Crystal; Symmetry; lab value; Theory; Formation energy from the elements [eV atom⁻¹]
RbGaH2; I41/amd; -; r²SCAN; -0.3
Cu₂K₂S₄Ti; P4₂/mcm, #132; -; HSEsol; -1.2
Al₂O₇Ti₂; Cm, #8; -; r²SCAN; -3.3
CdNa₂S₄Ti; P2/c, #13; -; r2SCAN+rVV10; -1.3
Ca₃Na₂Sb₄; P2₁/c, #14; -; r2SCAN+rVV10; -0.9
NiRhSc₂; Fm3̄m, #225; -; r²SCAN; -0.8
CuNSSi; Pca2₁, #29; -; r²SCAN; -0.7
MoNe₂S₂; P3m1, #156; -; r2SCAN+rVV10; -0.6
BPt₂; Pnnm, #58; -; r²SCAN; -0.3
Mg₂N₅NbTi₂; Pnma, #62; -; r²SCAN; -1.6
Cs4FeSbCl12; P4/mmm; -; r2SCAN+U+rVV10; -1.6
Mn₂Si₂Sr; I4/mmm, #139; -; GGA-PBE; -0.3
Sr4Fe2Te4I5; I4/m; -; r2SCAN+rVV10; -1.3
Ba₂CuO₄Sc; P4/mmm, #123; -; r²SCAN; -2.8
Cr₅F₁₃; P2₁/m, #11; -; r2SCAN+U; -2.9
FeLi₂O₃; C2/m, #12; -; r2SCAN+U; -1.8
C₃Mo₂V; P6₃/mmc, #194; -; GGA-PBE; -0.1
Cl₂HLi; P6₃/mmc, #194; -; rev-vdW-DF2; -1.1
Cs3LiPb4; Cmcm; -; GGA-PBE; -0.3
Ag₃LiTe₂; P2₁, #4; -; r2SCAN+rVV10; -0.3
Na₅Sb₄Ti₂; C2, #5; -; r²SCAN; -0.5
BaMn₂O₆Sb; P1, #1; -; r²SCAN; -2.0
ε-In₂S₃; -; In2S3 (I41/amd): formation enthalpy = -355.8 kJ/mol (298 K); GGA-PBE; -0.5
Br₆CaRb₄; R3̄c, #167; -; r2SCAN+rVV10; -2.1